Calculated properties

At the r2SCAN meta-GGA level, the (0 0 1) orthorhombic tantalum tungsten carbide Ta3W2C5 surface in Immm (15.5 Å film) shows an E_vac − E_F of 4.51 eV. At the HSE06 hybrid DFT level, a neutral Sc vacancy (site 2 of 2) in Ba4Sc3O10 in I4/mmm (34-atom cell, from the pure elements) (remark: doubtful: it includes the strain energy of another functional's geometry) shows a ΔE_f of 16.81 eV. According to HSE06 hybrid DFT, the (1 0 0) face of tetragonal FeCo5Ni2 intermetallic in I4/mmm (3.5 Å film) (remark: doubtful: it includes the strain energy of another functional's geometry) has a surface formation energy of 1.78 J/m2. At the SevenNet-l3i5 (machine-learned potential) level, tetragonal AuCu4Zn4 intermetallic in I4/mmm shows a K_0 of 119 GPa. According to r2SCAN meta-GGA, monoclinic scandium indium aluminum nitride Sc3In2AlN6 in P2/m has a ΔH_f of -1.21 eV/atom. At the HSE12s level, the (0 0 1) tetragonal Br1 Cs1 O4 surface in I4_1/amd (18.5 Å film) shows an E_vac − E_CBM of 2.69 eV. At the WC level, the (0 1 0) face of monoclinic La3FeAu intermetallic in C2/m (5.7 Å film) shows an average DOS within approximately ±0.2 eV of the Fermi level of 0.966 states/eV per atom and a largest local spin magnetic moment μ_spin of 0.001 μ_B. At the DFT (PBEsol) level, orthorhombic As2 B2 Ga1 Sb1 in Imm2 shows a calculated bandgap of 0.00 eV.